Simulation summary

Al3GdC3 (P6_3/mmc, no. 194) was studied in PBE+U, where its E_f equals -0.24 eV atom⁻¹. Ge7C (P-43m, no. 215) was studied in DFT-PBE, where its E_f equals 0.30 eV atom⁻¹. Within RPBE, TlPdYO4 (I4mm, no. 107) (remark: doubtful: it includes the strain energy of another functional's geometry) is found to have an E_f of -1.42 eV atom⁻¹. Bi2Ba2O5 (P2_1/c, no. 14) was studied in SevenNet-l3i5 (machine-learned potential), where its E_f equals -1.91 eV atom⁻¹. ZrGeSi2O8 (Pm) was studied in DFT-PBEsol, where its E_f equals -2.61 eV atom⁻¹. Hg6SSe5 (Cm, no. 8) was studied in DFT (LDA), where its E_f equals -0.20 eV atom⁻¹. RbKSeBr6 (P4_2/mmc, no. 131) was studied in MACE-MPA-0 (machine-learned potential), where its E_f equals -1.07 eV atom⁻¹. Within SevenNet-0 (machine-learned potential), PtSnS3Se (Ima2, no. 46) is found to have an E_f of -0.33 eV atom⁻¹. FeTaGe (P-62m, no. 189) was studied in DFT-r2SCAN (remark: doubtful: it includes the strain energy of another functional's geometry), where its E_f equals -0.16 eV atom⁻¹. Within PET-MAD-S 1.6 (machine-learned potential), AlCuAg2 (Cm, no. 8) (Cm-type order, 50% pairs of dissimilar atoms) is found to have an E_f of -0.01 eV atom⁻¹. WHf3CN3 (P4mm, no. 99) was studied in DFT-r2SCAN, where its E_f equals -1.31 eV atom⁻¹. Within rVV10, MoWS4 (P-6m2, no. 187) is found to have an E_f of -0.93 eV atom⁻¹. ZnPbSiS4 (R3m, no. 160) was studied in DFT (LDA), where its E_f equals -0.50 eV atom⁻¹. Ga4AlP5 (I-4) was studied in DFT-PBEsol, where its E_f equals -0.44 eV atom⁻¹. Within DFT-PBEsol, HfTaNbN3 (I4mm) is found to have an E_f of -1.44 eV atom⁻¹. Sn2CoAg5 (Pmm2, no. 25) was studied in MACE-MPA-0 (machine-learned potential), where its E_f equals 0.10 eV atom⁻¹.